With r²SCAN+U, we obtain for tetragonal TlVCl2F in No. 123 a Cl 3p orbital occupancy per atom of 5.5, a centroid of the occupied Cl 3p PDOS (E_VBM = 0) of -4.08 eV, a F 2p orbital occupancy per atom of 5.7 and a centroid of the occupied F 2p PDOS (E_VBM = 0) of -5.01 eV.

Calculations on alpha-VTeO4 in P21/c with r²SCAN+U+rVV10 yield a V 3d orbital occupancy per atom of 3.0, a centroid of the occupied V 3d PDOS (E_VBM = 0) of -3.43 eV, a Te 5s orbital occupancy per atom of 1.4, a centroid of the occupied Te 5s PDOS (E_VBM = 0) of -9.43 eV, a Te 5p orbital occupancy per atom of 1.8 and a centroid of the occupied Te 5p PDOS (E_VBM = 0) of -5.59 eV.

Calculations on orthorhombic Cu8ZnGe2 in No. 71 with DFT-r2SCAN yield a Ge 4p orbital occupancy per atom of 3.6 and a centre of gravity of the occupied Ge 4p states with respect to the Fermi energy of -4.15 eV.

With DFT-r2SCAN, we obtain for NiRh2Ir in I4/mmm a Ni 3d orbital occupancy per atom of 8.7, a centre of gravity of the occupied Ni 3d states with respect to the Fermi energy of -2.09 eV, a Rh 4d orbital occupancy per atom of 8.2, a centre of gravity of the occupied Rh 4d states with respect to the Fermi energy of -3.19 eV, an Ir 5d orbital occupancy per atom of 7.8 and a centre of gravity of the occupied Ir 5d states with respect to the Fermi energy of -3.65 eV.

Calculations on cubic YScCuAl in No. 216 with DFT-r2SCAN yield an Al 3p orbital occupancy per atom of 2.7 and a centre of gravity of the occupied Al 3p states with respect to the Fermi energy of -1.86 eV.

Calculations on FeGaGe in Fddd with DFT-r2SCAN yield a Ge 4s orbital occupancy per atom of 1.5, a centre of gravity of the occupied Ge 4s states with respect to the Fermi energy of -8.50 eV, a Ge 4p orbital occupancy per atom of 2.6 and a centre of gravity of the occupied Ge 4p states with respect to the Fermi energy of -4.21 eV.

With DFT-r2SCAN, we obtain for monoclinic ZrTi2NiPd3As4 in No. 6 a Zr 4d orbital occupancy per atom of 3.1, a centre of gravity of the occupied Zr 4d states with respect to the Fermi energy of -3.04 eV, a Ti 3d orbital occupancy per atom of 2.9, a centre of gravity of the occupied Ti 3d states with respect to the Fermi energy of -2.21 eV, a Ni 3d orbital occupancy per atom of 8.9 and a centre of gravity of the occupied Ni 3d states with respect to the Fermi energy of -2.16 eV.

Calculations on monoclinic Cs6AuI2Br3 in No. 12 with r²SCAN+rVV10 yield a Br 4p orbital occupancy per atom of 5.8 and a centroid of the occupied Br 4p PDOS (E_VBM = 0) of -1.33 eV.

With r²SCAN+rVV10, we obtain for monoclinic NaLiTeSe3 in No. 11 a Te 5s orbital occupancy per atom of 2.0, a centroid of the occupied Te 5s PDOS (E_VBM = 0) of -11.17 eV, a Te 5p orbital occupancy per atom of 3.2, a Se 4p orbital occupancy per atom of 4.8 and a centroid of the occupied Se 4p PDOS (E_VBM = 0) of -1.87 eV.

With r²SCAN+U, we obtain for rhombohedral Ni5Nb(PO4)6 in No. 146 an O 2p orbital occupancy per atom of 5.0 and a centroid of the occupied O 2p PDOS (E_VBM = 0) of -3.15 eV.

Calculations on V12MoAu3 in Pmmm with DFT-r2SCAN yield a V 3d orbital occupancy per atom of 4.0, a centre of gravity of the occupied V 3d states with respect to the Fermi energy of -1.54 eV, a Mo 4d orbital occupancy per atom of 5.4, a centre of gravity of the occupied Mo 4d states with respect to the Fermi energy of -2.37 eV, an Au 5d orbital occupancy per atom of 9.4 and a centre of gravity of the occupied Au 5d states with respect to the Fermi energy of -6.03 eV.

Calculations on hexagonal La3CuGeS7 in No. 173 with DFT-r2SCAN yield a La 5d orbital occupancy per atom of 1.7, a La 4f orbital occupancy per atom of 0.2, a centroid of the occupied La 4f PDOS (E_VBM = 0) of -1.57 eV, a Cu 3d orbital occupancy per atom of 9.7, a centroid of the occupied Cu 3d PDOS (E_VBM = 0) of -1.50 eV and a Ge 4s orbital occupancy per atom of 1.2.

With DFT-r2SCAN, we obtain for Zr3InS in Cmcm a S 3p orbital occupancy per atom of 4.3 and a centre of gravity of the occupied S 3p states with respect to the Fermi energy of -5.98 eV.

Calculations on orthorhombic Cs3RbAu in No. 63 with r²SCAN+rVV10 yield a Cs 5p orbital occupancy per atom of 6.0, a centre of gravity of the occupied Cs 5p states with respect to the Fermi energy of -10.87 eV, a Rb 4p orbital occupancy per atom of 6.0, a centre of gravity of the occupied Rb 4p states with respect to the Fermi energy of -13.39 eV, an Au 5d orbital occupancy per atom of 9.9 and a centre of gravity of the occupied Au 5d states with respect to the Fermi energy of -4.19 eV.

Calculations on tetragonal CeOsGe3 in No. 107 with DFT-r2SCAN yield a Ge 4s orbital occupancy per atom of 1.4, a centre of gravity of the occupied Ge 4s states with respect to the Fermi energy of -8.65 eV, a Ge 4p orbital occupancy per atom of 2.6 and a centre of gravity of the occupied Ge 4p states with respect to the Fermi energy of -3.38 eV.

With r²SCAN+U, we obtain for monoclinic Sr2PuVO6 in No. 14 an O 2p orbital occupancy per atom of 5.0 and a centroid of the occupied O 2p PDOS (E_VBM = 0) of -3.31 eV.

With DFT-r2SCAN, we obtain for rhombohedral LiPaNS in No. 166 a Pa 6d orbital occupancy per atom of 1.9, a centroid of the occupied Pa 6d PDOS (E_VBM = 0) of -4.46 eV, a Pa 5f orbital occupancy per atom of 1.6, a centroid of the occupied Pa 5f PDOS (E_VBM = 0) of -2.02 eV, a N 2p orbital occupancy per atom of 3.7 and a centroid of the occupied N 2p PDOS (E_VBM = 0) of -4.07 eV.

Calculations on orthorhombic PrCoGe2 in No. 63 with DFT-r2SCAN yield a Ge 4p orbital occupancy per atom of 2.8 and a centre of gravity of the occupied Ge 4p states with respect to the Fermi energy of -3.07 eV.

Calculations on hexagonal BaIr4Ga6 in No. 187 with DFT-r2SCAN yield a Ba 5p orbital occupancy per atom of 5.9, a centre of gravity of the occupied Ba 5p states with respect to the Fermi energy of -12.72 eV, an Ir 5d orbital occupancy per atom of 8.1, a centre of gravity of the occupied Ir 5d states with respect to the Fermi energy of -2.54 eV, a Ga 4s orbital occupancy per atom of 1.2 and a centre of gravity of the occupied Ga 4s states with respect to the Fermi energy of -6.58 eV.

Calculations on orthorhombic V4ZnGa3 in No. 53 with DFT-r2SCAN yield a V 3d orbital occupancy per atom of 4.0, a centre of gravity of the occupied V 3d states with respect to the Fermi energy of -1.69 eV, a Zn 3d orbital occupancy per atom of 9.9, a centre of gravity of the occupied Zn 3d states with respect to the Fermi energy of -7.67 eV, a Ga 4s orbital occupancy per atom of 1.1 and a centre of gravity of the occupied Ga 4s states with respect to the Fermi energy of -7.29 eV.

With DFT-r2SCAN, we obtain for triclinic ThV2O7·2H2O in No. 2 an O 2p orbital occupancy per atom of 4.8, a centroid of the occupied O 2p PDOS (E_VBM = 0) of -2.10 eV, a H 1s orbital occupancy per atom of 0.3 and a centroid of the occupied H 1s PDOS (E_VBM = 0) of -6.51 eV.

With r²SCAN+rVV10, we obtain for triclinic C15H12BrN3O in No. 2 a N 2p orbital occupancy per atom of 3.1, a centroid of the occupied N 2p PDOS (E_VBM = 0) of -4.34 eV, a Br 4p orbital occupancy per atom of 5.0 and a centroid of the occupied Br 4p PDOS (E_VBM = 0) of -2.67 eV.

With DFT-r2SCAN, we obtain for tetragonal Sr2MgAu4Al3 in No. 115 an Au 5d orbital occupancy per atom of 9.7, a centre of gravity of the occupied Au 5d states with respect to the Fermi energy of -5.23 eV, an Al 3p orbital occupancy per atom of 2.7 and a centre of gravity of the occupied Al 3p states with respect to the Fermi energy of -2.82 eV.

With DFT-r2SCAN, we obtain for tetragonal Y2CoGaC in No. 123 a Ga 4p orbital occupancy per atom of 2.4, a centre of gravity of the occupied Ga 4p states with respect to the Fermi energy of -1.92 eV, a C 2p orbital occupancy per atom of 3.4 and a centre of gravity of the occupied C 2p states with respect to the Fermi energy of -3.57 eV.

Calculations on rhombohedral Mg2MnPuO6 in No. 146 with r²SCAN+U yield a Mn 3d orbital occupancy per atom of 4.8, a centroid of the occupied Mn 3d PDOS (E_VBM = 0) of -4.34 eV, a Pu 6d orbital occupancy per atom of 1.5, a centroid of the occupied Pu 6d PDOS (E_VBM = 0) of -4.01 eV, a Pu 5f orbital occupancy per atom of 4.8 and a centroid of the occupied Pu 5f PDOS (E_VBM = 0) of -1.32 eV.

With DFT-r2SCAN, we obtain for Pd6AuGa2 in Fmmm a Ga 4p orbital occupancy per atom of 2.0 and a centre of gravity of the occupied Ga 4p states with respect to the Fermi energy of -4.20 eV.

With DFT-r2SCAN, we obtain for La2Bi4O9 in C2 a Bi 6p orbital occupancy per atom of 1.4, a centroid of the occupied Bi 6p PDOS (E_VBM = 0) of -3.71 eV, an O 2p orbital occupancy per atom of 4.9 and a centroid of the occupied O 2p PDOS (E_VBM = 0) of -2.47 eV.

Calculations on tetragonal CaRhIrSn2 in No. 129 with DFT-r2SCAN yield a Rh 4d orbital occupancy per atom of 8.6, a centre of gravity of the occupied Rh 4d states with respect to the Fermi energy of -2.43 eV, an Ir 5d orbital occupancy per atom of 8.4, a centre of gravity of the occupied Ir 5d states with respect to the Fermi energy of -2.62 eV, a Sn 5s orbital occupancy per atom of 1.4 and a centre of gravity of the occupied Sn 5s states with respect to the Fermi energy of -8.02 eV.

Calculations on tetragonal Ba2SrIn2O6 in No. 139 with DFT-r2SCAN yield an O 2p orbital occupancy per atom of 5.2 and a centroid of the occupied O 2p PDOS (E_VBM = 0) of -1.63 eV.

Calculations on monoclinic Cs2InPuBr6 in No. 14 with r²SCAN+U yield a Pu 5f orbital occupancy per atom of 5.3, a centroid of the occupied Pu 5f PDOS (E_VBM = 0) of -0.82 eV, a Br 4p orbital occupancy per atom of 5.5 and a centroid of the occupied Br 4p PDOS (E_VBM = 0) of -2.22 eV.

With DFT-r2SCAN, we obtain for rhombohedral Ba3SrMg2Te2O12 in No. 160 an O 2p orbital occupancy per atom of 5.3 and a centroid of the occupied O 2p PDOS (E_VBM = 0) of -1.99 eV.

Calculations on Sn2NbCl8 in C2/m with r²SCAN+rVV10 yield a Sn 5s orbital occupancy per atom of 1.9, a centroid of the occupied Sn 5s PDOS (E_VBM = 0) of -5.74 eV, a Sn 5p orbital occupancy per atom of 1.3, a Nb 4d orbital occupancy per atom of 3.5, a Cl 3p orbital occupancy per atom of 5.4 and a centroid of the occupied Cl 3p PDOS (E_VBM = 0) of -3.83 eV.